DFT results

a single Ti adatom on bare TiN(100), unreacted with the surface; r2SCAN+rVV10 (remark: this method missed its lab check); binding energy against the free atom (positive if bound): 2.71 eV
a single W adatom on θ-TaN(0001), with a full layer of NH in the places of the next N, unreacted with the surface; r2SCAN+rVV10 (remark: this method missed its lab check; rests on an intact structure that is metastable against reacting with the surface; the program warned about an electronic state; the slab's magnetism may be an artefact; an idealized termination); binding energy against the free atom (positive if bound): 4.36 eV
Ta monomer on the bare WC(0001) surface with W termination, no reaction with the surface; DFT (PBEsol) (remark: the same calculation in r2SCAN+rVV10 missed its lab check); binding energy against the free atom (positive if bound): 7.16 eV
single Au adatom on hydroxylated α-Al2O3(0001), with 15.3 bridging OH per nm², no reaction with the surface; DFT (PBEsol) (remark: the same calculation in r2SCAN+rVV10 missed its lab check); binding energy against the free atom (positive if bound): 0.85 eV
a single Au adatom on 4H-SiC(0001), with one H on each top Si atom, including any reaction with the surface; rev-vdW-DF2 (remark: the same calculation in r2SCAN+rVV10 missed its lab check; it reacts with the surface, and a lower structure may well be missing); binding energy against the free atom (positive if bound): 1.03 eV
a single Sn adatom on α-cristobalite SiO2(101) with 4.9 F per nm², unreacted with the surface; HSE06+D3(BJ)//r2SCAN+rVV10 (remark: the same calculation in r2SCAN+rVV10 missed its lab check); binding energy against the free atom (positive if bound): 0.36 eV
a single Ti adatom on Si(111), with one CH3 on each top Si atom, unreacted with the surface; HSE06+D3(BJ)//r2SCAN+rVV10 (remark: the same calculation in r2SCAN+rVV10 missed its lab check; an atom lies within the surface; the program warned about an electronic state); binding energy against the free atom (positive if bound): 2.14 eV
a single Au adatom on monolayer 1T-HfS2, unreacted with the surface; rev-vdW-DF2 (remark: the same calculation in r2SCAN+rVV10 missed its lab check; rests on an intact structure that is metastable against reacting with the surface); binding energy against the free atom (positive if bound): 1.16 eV